Task: estimate the ωB97M-V with measured sublimation enthalpies result for the reaction Zn(C2H5)2(g) + MoO2Br2(g) → Mo(s) + ZnBr2(g) + C2H6(g) + 2 CO(g) + 2 H2(g) (remark: this method missed its lab check).
Answer: change in enthalpy on reaction, ΔH, at 298 K -0.79 eV

Q: What does ωB97M(2) with measured sublimation enthalpies give for the reaction Ir(EtCp)(cod)(g) + 81/2 O3(g) → Ir(s) + 15 CO2(g) + 81/2 O2(g) + 21/2 H2O(g) (cod: 1,5-cyclooctadiene) (remark: the same calculation in ωB97M-V missed its lab check)?
A: The change in enthalpy on reaction, ΔH, at 298 K is -161.70 eV.

Q: What does ωB97M-V with measured sublimation enthalpies give for the reaction Rh(acac)3(g) + 57/2 O3(g) → Rh(s) + 9 CO2(g) + 6 CO(g) + 57/2 O2(g) + 21/2 H2O(g) (acac: acetylacetonate) (remark: this method missed its lab check)?
A: The change in enthalpy on reaction, ΔH, at 298 K is -111.28 eV.

Task: estimate the ωB97M-V with measured sublimation enthalpies result for the reaction Ru(Me-amd)2(CO)2(g) + 4 (CH3)2NNH2(g) → Ru(s) + 4 CH3NCH2(g) + 8 HCN(g) + 2 CO(g) + 11 H2(g) (Me-amd: N,N'-dimethylacetamidinate) (remark: this method missed its lab check).
Answer: change in enthalpy on reaction, ΔH, at 298 K 12.17 eV

Q: What does ωB97M-V with measured sublimation enthalpies and rev-vdW-DF2's formation energy of the solid give for the reaction Ti(N(CH3)2)3Cp(g) + 3 SiH3Cl(g) → TiSi2(s) + SiHCl3(g) + 3 CH3NCH2(g) + 5/2 C2H4(g) + 3 H2(g) (remark: this method missed its lab check)?
A: The change in enthalpy on reaction, ΔH, at 298 K is 2.60 eV.